DFT results

At the r2SCAN+rVV10 level, a surface Zn atom (bonded to 3 O, and to S of the adsorbate; 1.4 Å below the adsorbate-free surface's top heavy atom) beside intact adsorbed H2S on hydroxylated wz-ZnO(0001) (5.6 μ-OH nm⁻²) (surface concentration Γ = 0.92 nm⁻²) (remark: the slab has an unscreened polarization field; at best metastable, as a reacted form is lower; a bond of the surface opens) shows a shortest Zn–O bond of 1.92 Å, a longest Zn-O bond distance of 1.94 Å and a bond length between surface Zn and adsorbate S of 2.49 Å.